When W8Hg (I4/mmm) (+2.4% uniaxial strain along [001]) is calculated with SG4, the cell volume per atom is 16.3 Å³/atom. When Sc3AlN4 (Cmmm) is calculated with HSE03, the cell volume per atom is 10.6 Å³/atom. When GaSb3Se4Te2 (R3m) is calculated with optB88-vdW, the cell volume per atom is 28.8 Å³/atom. We ran DFT-PBEsol on RuRh2Pt (I-4m2, No. 119) (under uniaxial strain of +0.5% in the [001] direction) and found that its cell volume per atom is 13.8 Å³/atom. We ran DFT-r2SCAN on SrCaPt2Ga (C2) and found that its cell volume per atom is 22.4 Å³/atom. We ran DFT-r2SCAN on Gd6TeO12 (R-3, No. 148) and found that its cell volume per atom is 14.2 Å³/atom. When TaNb3C3 (R3m, No. 160) is calculated with r2SCAN+SOC, the cell volume per atom is 12.4 Å³/atom. When ZrWS4 (Cm) is calculated with HSE06+D3(BJ), the cell volume per atom is 18.6 Å³/atom.